We ran r²SCAN on KCuH3 (space group #221) (remark: doubtful) and found that its density of states within about 0.2 eV of the Fermi level is 0.140 states/eV per atom.

We ran PBE on Al2Cu (space group #164) (+1.5% uniaxial strain along [1-100]) and found that its density of states within about 0.2 eV of the Fermi level is 0.242 states/eV per atom and its mean Fermi velocity is 9.970 10⁵ m/s.

We ran PBEsol on Co2HfGa2 (space group #139) (on the lattice of Co2HfSi2) and found that its density of states within about 0.2 eV of the Fermi level is 0.561 states/eV per atom.

We ran PBE+SOC on WSiC2 (space group #160) and found that its density of states within about 0.2 eV of the Fermi level is 0.372 states/eV per atom and its mean Fermi velocity is 3.371 10⁵ m/s.

When TiN (-1% uniaxial strain along [110]) is calculated with r²SCAN, the density of states within about 0.2 eV of the Fermi level is 0.411 states/eV per atom, the mean Fermi velocity is 7.217 10⁵ m/s, the energy relative to the unstrained cell is 1.451 meV/atom and the uniaxial stress, positive in tension is -4.793 GPa.

We ran WC on Cr4MnFeB4 (space group #83) and found that its density of states within about 0.2 eV of the Fermi level is 0.765 states/eV per atom, its spin polarisation near the Fermi level is 1.12 % and its largest spin moment on one atom is 1.443 μB.

When GeHgTe2 (space group #166) is calculated with PBE, the density of states within about 0.2 eV of the Fermi level is 0.410 states/eV per atom, the mean Fermi velocity is 7.751 10⁵ m/s, the shear modulus (Hill average) is 19.10 GPa, the Young's modulus (Hill average) is 50.64 GPa, the elastic constant C11 is 75.15 GPa and the elastic constant C12 is 32.06 GPa.

We ran r²SCAN on AuCuPdSn (space group P3m1) and found that its density of states within about 0.2 eV of the Fermi level is 0.415 states/eV per atom and its mean Fermi velocity is 7.878 10⁵ m/s.

When KPdIn (space group #216) (at 1.5 GPa) is calculated with LDA, the density of states within about 0.2 eV of the Fermi level is 0.515 states/eV per atom.

When Ti3Al5 (space group #47) (+3% biaxial strain in the (010) plane, other dimensions held) is calculated with PBE, the density of states within about 0.2 eV of the Fermi level is 0.638 states/eV per atom.

We ran PBEsol on LiIn2 (space group P-3m1) (remark: doubtful) and found that its density of states within about 0.2 eV of the Fermi level is 0.292 states/eV per atom.

We ran PBEsol on SrPd2Ge2 (space group I4/mmm) (on the lattice of SrNi2Ge2) and found that its density of states within about 0.2 eV of the Fermi level is 0.587 states/eV per atom, its Drude plasma energy (mean over directions) is 5.092 eV, its Drude plasma energy (in the basal plane) is 4.990 eV, its Drude plasma energy (along c) is 5.290 eV, its resistivity times mean free path, ρλ (mean over directions) is 10.98 10⁻¹⁶ Ω m² and its resistivity times mean free path, ρλ (in the basal plane) is 10.36 10⁻¹⁶ Ω m².

When HfB2 (space group P6/mmm) (on the lattice of NbB2) is calculated with r²SCAN, the density of states within about 0.2 eV of the Fermi level is 0.088 states/eV per atom.

When Mo2Co (space group #225) (at 4.5 GPa) is calculated with AM05, the density of states within about 0.2 eV of the Fermi level is 1.240 states/eV per atom.

We ran rev-vdW-DF2 on VReS2Te2 (space group P-6m2) (+0.75% biaxial strain in the (0001) plane) and found that its density of states within about 0.2 eV of the Fermi level is 0.735 states/eV per atom, its energy relative to the unstrained cell is 1.263 meV/atom and its mean in-plane stress, positive in tension is 1.106 GPa.

When Ta3Nb3Ga2 (space group Pmm2) is calculated with r²SCAN, the density of states within about 0.2 eV of the Fermi level is 1.221 states/eV per atom.